[r²SCAN] SnGeF6 [C2/m]: nearest neighbours (Ge–F) = 1.80 Å, nearest neighbours (Sn–F) = 2.49 Å
[r2SCAN+rVV10] C12H44N4O16P4 [P-1]: nearest neighbours (H–O) = 0.97 Å, nearest neighbours (H–N) = 1.05 Å, nearest neighbours (C–H) = 1.08 Å, nearest neighbours (P–O) = 1.48 Å